RPBE//rev-vdW-DF2 run on an adlayer of AlCl on Al-terminated D023-ZrAl3(110), 1.47 nm² cell (remark: not checked against measurements) finished: mean adsorption energy per adsorbate (negative if bound) (0.7 per nm²) = -1.60 eV, mean adsorption energy per adsorbate (negative if bound) (2.7 per nm²) = -1.73 eV, mean adsorption energy per adsorbate (negative if bound) (4.1 per nm²) = -1.70 eV, mean adsorption energy per adsorbate (negative if bound) (5.4 per nm²) = -1.67 eV, mean adsorption energy per adsorbate (negative if bound) (6.8 per nm²) = -1.56 eV, mean adsorption energy per adsorbate (negative if bound) (8.2 per nm²) = -1.48 eV
RPBE//rev-vdW-DF2 run on CH₃ adsorbed on Ir(100), A = 1.19 nm² (remark: a forced packing, past saturation) finished: mean adsorption energy per adsorbate (negative if bound) (10.9 per nm²) = -1.20 eV, mean adsorption energy per adsorbate (negative if bound) (11.8 per nm²) = -0.98 eV